## trimagnesium dinitride (11-20) surface in R-3c, No. 167, 5.4 Å film
BEEF-vdW results
remark: doubtful: it includes the strain energy of another functional's geometry
γ_surf: 1.5 J m-2

## strontium tin oxide (110) surface in Cmcm, No. 63, 9.2 Å film
AM05 results
remark: doubtful: it includes the strain energy of another functional's geometry
γ_surf: 1.1 J m-2

## Sr2SnO2S2 (010) surface in C2/m, No. 12, 5.7 Å film
MACE-MPA-0 (machine-learned potential) results
γ_surf: 0.8 J m-2

## Hf2IrSi2 in Immm, (100) surface, 3.8 Å film
DFT-LDA results
remark: doubtful: it includes the strain energy of another functional's geometry
γ_surf: 2.9 J m-2

## HfSeTe (001) surface in F-43m, No. 216, 10.9 Å film
MACE-MPA-0 (machine-learned potential) results
γ_surf: 0.3 J m-2

## AuAsTe (110) surface in P21/c, No. 14, 8.4 Å film
DFT (PBEsol) results
γ_surf: 0.5 J m-2

## beta-cobalt metal (111) surface, 4.0 Å film
PET-OMat-S (machine-learned potential) results
γ_surf: 2.0 J m-2
observed: Co (Fm-3m): mean surface energy 1.95 J/m² (solid at melting point)

## Co2AgCu (11-20) surface in R3m, No. 160, 7.8 Å film
EAM (force field) results
γ_surf: 1.5 J m-2

## RbAu2PSe4 in I222, (010) surface, 12.0 Å film
DFT (PBEsol) results
γ_surf: 0.1 J m-2

## Cs2PtF4Cl2 in I4/mmm, (100) surface, 13.9 Å film
DFT (PBEsol) results
γ_surf: 0.1 J m-2

## ilmenite-type cobalt titanium trioxide (0001) surface, 4.6 Å film
rigid-ion Morse (force field) results
γ_surf: 0.9 J m-2

## Mn3B2 (101) surface in P4/mbm, No. 127, 5.1 Å film
AM05 results
remark: doubtful: it includes the strain energy of another functional's geometry
γ_surf: 3.7 J m-2

## Rh4Ni in I4/m, (110) surface, 12.5 Å film
PET-OMat-S (machine-learned potential) results
γ_surf: 2.5 J m-2

## Mg3La4Co2 in P2/m, (110) surface, 6.6 Å film
r2SCAN meta-GGA results
γ_surf: 0.9 J m-2

## ordered Mg0.2Zn0.8Se0.8Te0.2 (010) surface in Cm, No. 8, 8.2 Å film
DFT (PBEsol) results
γ_surf: 0.4 J m-2

## InGa2P2Sb (010) surface in Cm, No. 8, 6.2 Å film
HSE06 hybrid DFT results
γ_surf: 0.7 J m-2